Calculated properties

We ran r2SCAN+rVV10 on a surface O atom (bonded to 3 Mo, and to Ru of the adsorbate; 0.1 Å above the adsorbate-free surface's top heavy atom; one of 2 alike) beside intact adsorbed (benzene)(1,3-cyclohexadiene)ruthenium on Mo(110) with half a monolayer of O adsorbed at three-fold hollows in a (2×1) pattern (adsorption density 0.89 nm⁻²) (remark: partly dissociated, with a bond stretched by over 18%; at best metastable, as a reacted form is lower) and found that its shortest O–Mo bond length is 2.03 Å, its O-Mo bond length (max) is 2.14 Å and its substrate–adsorbate bond distance d(O–Ru) is 2.22 Å.